1. La2NCl3 in Ibam, neutral Cl-on-N antisite, 24-atom cell: PBEsol average outward movement of the atoms coordinating the defect site 0.450 angstrom, maximum displacement of a host atom from its unrelaxed position 0.620 angstrom
2. Ag2InSn in P4/mmm, neutral In vacancy, 32-atom cell: PBEsol average outward movement of the atoms coordinating the defect site -0.087 angstrom, maximum displacement of a host atom from its unrelaxed position 0.224 angstrom
3. NbScSi$_2$ in Pmc2$_1$, #26, neutral vacancy on the Si sublattice (VSi) (next to 4 Nb, 3 Sc and 2 Si), 32-atom host supercell: PBE average outward movement of the atoms coordinating the defect site -0.028 angstrom, maximum displacement of a host atom from its unrelaxed position 0.229 angstrom
4. Sc2InGaO6 in R3, neutral Ga-on-In antisite, 40-atom cell: PBE average outward movement of the atoms coordinating the defect site -0.119 angstrom, maximum displacement of a host atom from its unrelaxed position 0.192 angstrom